* pristine (0001) facet of Co, ordered monolayer of the phosphonic acid C11H25O4P (R-PO(OH)2 → RPO3H* + ½ H2, R = 11-hydroxyundecyl), 3.81 molecules per square nanometre, with 1 in the computational cell: optB88-vdW on rev-vdW-DF2 geometries (remark: not checked against measurements; uncertain by about 0.2 μB) ΔM$_{spin}$ of the FM slab upon adsorption 0.1 μB per molecule